DFT results

Formula & Method & Remark & Refr. index & Birefringence & experiment \\
\hline
antimonselite (antimony selenide) & BLYP & it relaxed far from the starting structure; of the electrons alone, at long wavelengths & 2.75 & 1.75 & refractive index = 5.132 (at 633 nm, crystalline state, ellipsometry) \\